[r2SCAN] tetragonal intermetallic NiRhAl₂ in I-4m2, tetragonal: theoretical energy gap = 0.00 eV
[PBEsol] rhombohedral scandium indium aluminum nitride (Sc₄InAl₃N₈) in R3m, rhombohedral: theoretical energy gap = 0.34 eV
[TASK] tetragonal Mn₂GeS₄ in I-42m, tetragonal, same cell size and shape as Mn₂GeSe₄: theoretical energy gap = 2.42 eV
[HSE06] orthorhombic intermetallic WRu in Cmmm, orthorhombic: theoretical energy gap = 0.00 eV [observed: WRu (phase not stated): band gap = 0 eV (a metal, no gap)]
[optB88-vdW] SnGe3 in R3m: theoretical energy gap = 0.00 eV
[HSE06] ScTiSi in P4/nmm: theoretical energy gap = 0.00 eV
[r²SCAN0] trigonal strontium magnesium antimonide (SrMg₅Sb₄) in P-3m1, trigonal: theoretical energy gap = 1.74 eV
[HSE06] HgZn3S3Te in R3m, -0.8% uniaxial strain along [1-100]: theoretical energy gap = 0.00 eV
[PBEsol] Mo3SnS7Te in P3m1: theoretical energy gap = 0.00 eV
[HSE06] tetragonal intermetallic SrCaLa₂Au in P4/mmm, tetragonal: theoretical energy gap = 0.00 eV
[HSE06] tetragonal MgTl₂SiSe₄ in I-42m, tetragonal, under biaxial strain of +1% in the (001) plane: theoretical energy gap = 1.22 eV
[HSEsol] orthorhombic zinc cadmium indium sulfide (Zn₃Cd₂In₂S₈) in F222, orthorhombic, -3.6% biaxial strain in (001), no Poisson relaxation: theoretical energy gap = 2.49 eV